## trigonal PbSrLi2P2 (P-3m1)
DFT-PBEsol results
ΔH_f: -0.64 eV per atom

## MgRuAs (P-62m)
MACE-MPA-0 (machine-learned potential) results
ΔH_f: -0.39 eV per atom

## cubic CdInYLa (F-43m)
hybrid DFT (HSE06) results
ΔH_f: -0.53 eV per atom

## trigonal Ti2ZrS3Se3 (P3m1)
rVV10 results
ΔH_f: -1.33 eV per atom

## monoclinic NbScSe4 (P2/c)
SevenNet-l3i5 (machine-learned potential) results
ΔH_f: -0.98 eV per atom

## IrPSe (Pmn21)
DFT (r2SCAN) results
ΔH_f: -0.71 eV per atom

## rhombohedral Al2In3N5 (R3m)
PET-OMat-S (machine-learned potential) results
ΔH_f: -0.44 eV per atom

## half-Heusler NiTiSb
DFT (r2SCAN) results
ΔH_f: -0.56 eV per atom

## CaPtH4 (Immm)
SevenNet-0 (machine-learned potential) results
remark: doubtful: it relaxed to a cell whose proportions differ from the given one's by over 8%
ΔH_f: -0.51 eV per atom

## orthorhombic Hf3TeSe (Cmcm)
MACE-MPA-0 (machine-learned potential) results
remark: doubtful: it includes the strain energy of another functional's geometry
ΔH_f: -0.76 eV per atom

## trigonal CdScTlF6 (P312)
PET-MAD-S 1.6 (machine-learned potential) results
ΔH_f: -3.15 eV per atom

## tetragonal Al6TaV (P4/mmm)
DFT-PBEsol results
ΔH_f: -0.30 eV per atom